Computed values

CsAgCl2 (P4/mbm) / PBEsol / magnetic moment 0.00 μB per atom
ZrCrP (Pnma) / r²SCAN / magnetic moment 0.00 μB per atom
Ge2SiO6 (C2/m) / r²SCAN+rVV10 / magnetic moment 0.00 μB per atom
rocksalt cobaltous oxide (Fm-3m, cubic) / r²SCAN+rVV10 / magnetic moment 0.00 μB per atom
strontium hafnium oxide (R-3c, rhombohedral) / HSE06 / magnetic moment 0.00 μB per atom
Cl6 Fe1 Mn2 (Pbcn, orthorhombic) / r²SCAN+U+rVV10 / magnetic moment 0.00 μB per atom
Be1 Ni4 Y1 (P6/mmm, hexagonal) / PBEsol / magnetic moment 0.00 μB per atom
RbReN3Cl5 (I4/mmm) / r²SCAN+rVV10 (remark: the magnetic order is undecided) / magnetic moment 0.00 μB per atom